Calculated properties

Ag5F2S4V (Amm2, orthorhombic) by HSE06+SOC → Seebeck coefficient at zero doping and T = 600 K 4 uV/K, Seebeck coefficient at zero doping and T = 900 K -19 uV/K